First-principles data

Formula, Theory, Remark, Free energy of adsorption with harmonic vibrational contributions at 200 °C and 10 Pa [eV], Free energy of adsorption with harmonic vibrational contributions at 300 °C and 10 Pa [eV], Free energy of adsorption with harmonic vibrational contributions at 400 °C and 10 Pa [eV]
CO2 adsorbed on Si-terminated Mo3Si(110), rev-vdW-DF2, this method missed its lab check on binding energies, 0.75, 1.01, 1.26
PtF5 adsorbed on Si-terminated PtSi(011) (axes b < a < c), RPBE//rev-vdW-DF2, "the same calculation in rev-vdW-DF2 missed its lab check on binding energies; some starts fell apart, so it may be short-lived", -3.91, -3.65, -3.38
SiH3Cl* on Mo(110), optB88-vdW//rev-vdW-DF2, "the same calculation in rev-vdW-DF2 missed its lab check on binding energies; some starts fell apart, so it may be short-lived", -1.18, -0.93, -0.68
Al(CH3)3 adsorbed on Ru(10-11), rev-vdW-DF2, "this method missed its lab check on binding energies; some starts fell apart, so it may be short-lived", -0.92, -0.64, -0.37